A neutral vacancy on the Sr sublattice (VSr) (next to 4 Sn and 12 Zn) in Sr2Zn5Sn3 (P4mm) (30-site supercell, all Δμ = 0 relative to the elemental phases) was studied in DFT (LDA) (remark: doubtful: it includes the strain energy of another functional's geometry), where its formation enthalpy equals 3.33 eV.
A neutral vacancy on the Ni sublattice (VNi) in Mg2NiAl3 (P63/mmc) (36-site supercell, all Δμ = 0 relative to the elemental phases) was studied in DFT-PBEsol, where its formation enthalpy equals 2.33 eV.
Within r2SCAN+D3(BJ)-ATM, a neutral vacancy on the Ir sublattice (VIr) (6-fold site) in hexagonal Laves phase MgIr2 (supercell of 36 atoms, under iridium-rich conditions) is found to have a formation enthalpy of 2.57 eV.
Pt substituting for Ca (PtCa) in orthorhombic calcium metagermanate perovskite (sublattice concentration 1/8) was studied in DFT-HSE06, where its computed widest band gap in the vicinity of the Fermi level equals 2.162 eV and its computed occupied-unoccupied gap equals 2.162 eV.
Within DFT-HSE06, the (110) surface of VIr2Zn (P4/mmm) (9.9 Å film) is found to have a computed energy gap of 0.00 eV.
Ta4NiP(101) surface (P4/mcc) (film thickness 5.7 Å) was studied in DFT-PBEsol, where its density of states N(E) averaged over approximately E_F ± 0.2 eV equals 1.083 states/eV per atom.
Within DFT-HSE06, MgScRhPt(110) surface (F-43m) (film thickness 6.7 Å) is found to have a density of states N(E) averaged over approximately E_F ± 0.2 eV of 0.355 states/eV per atom.
Within DFT-PBEsol, indium monophosphide(100) surface (P42/mnm) (film thickness 7.2 Å) is found to have a VBM depth below vacuum of 5.25 eV. Measurements on InP (F-43m) find an ionisation energy of 5.65 eV ((100) face, cleaned and annealed surface, UV photoemission).
Sc5GaN6 (Pmmm) was studied in DFT-HSE06, where its computed widest band gap in the vicinity of the Fermi level equals 1.348 eV and its computed occupied-unoccupied gap equals 1.348 eV.
A neutral vacancy on the Nb sublattice (VNb) (site 2 of 4) in TiNb15 (Pm-3m) (supercell of 32 atoms, under niobium-rich conditions) was studied in DFT-r2SCAN, where its formation enthalpy equals 2.66 eV.
The (001) surface of Ca2W2N5 (C2/m) (11.4 Å film) was studied in optB88-vdW, where its computed energy gap equals 0.00 eV.
RuPtNi2Al4 (P4/mmm) was studied in DFT-r2SCAN, where its unit-cell parameter a equals 4.165 Å and its cell length c equals 5.861 Å.
Neutral Se on the Pd site (SePd) (next to 4 Se and 2 Te) in Pd2TeSe3 (Pc) (periodic cell with 24 atoms) was studied in DFT-PBEsol, where its mean outward relaxation of the nearest neighbours around the defect equals 0.144 Å and its largest atomic shift in the host crystal equals 0.470 Å.
Sr2TeI2 (C2/m) was studied in HSE06+D3, where its volume equals 42.9 Å³/atom.
A (101) surface slab of Lu2BiO2 (thickness ≈ 7 Å, indices referred to the ordered cell, Y substituted for the outermost Lu) was studied in DFT-PBEsol (remark: doubtful), where its work function φ equals 2.63 eV.
Ba substituting for Sr (BaSr) in Sr2ScTaO6 (C2/m) (sublattice concentration 1/6) was studied in DFT-HSE06, where its unit-cell parameter a equals 9.882 Å, its cell parameter along the b axis equals 5.720 Å, its cell length c equals 5.734 Å, its mean dopant–neighbour distance over the 5 closest atoms equals 2.751 Å and its relative change in mean atomic volume equals 1.139 %.
Within r2SCAN+SOC, MoIr4Cu3Al4 (C2) is found to have a density of states N(E) averaged over approximately E_F ± 0.4 eV of 0.456 states/eV per atom.
Within AM05, the (11-20) surface of InBi (P-6m2) (15.4 Å film) (remark: doubtful: it includes the strain energy of another functional's geometry) is found to have a γ_surf of 0.36 J/m2.
Within DFT-HSE06, Pu2Ni2Sn (P4/mbm) (remark: not the ground state; doubtful: it relaxed to a cell whose proportions differ from the given one's by over 8%) is found to have a density of states N(E) averaged over approximately E_F ± 0.4 eV of 0.461 states/eV per atom, a spin polarization near the Fermi level of 20.17 % and a largest atomic spin magnetic moment of 4.770 Bohr magnetons.
MgZrZn2(110) surface (Fm-3m) (film thickness 16.1 Å) was studied in HSEsol (remark: doubtful: it includes the strain energy of another functional's geometry), where its γ_surf equals 1.36 J/m2.
Within DFT-HSE06, the (100) surface of ZrRhCuSi2 (I-4m2) (7.5 Å film) is found to have a density of states N(E) averaged over approximately E_F ± 0.2 eV of 0.514 states/eV per atom.
TaCrP (P-62m) was studied in rSCAN, where its net spin moment equals 0.00 μB per atom.
Within DFT-PBEsol, a neutral B interstitial (B(i)) in Au7Cu2 (P-62m) (supercell of 27 atoms, under gold-rich conditions) (remark: doubtful) is found to have a formation enthalpy of 1.16 eV.
Within vdW-DF3-opt1, TiV3C2Ge2 (P3m1) is found to have a density of states N(E) averaged over approximately E_F ± 0.4 eV of 0.609 states/eV per atom.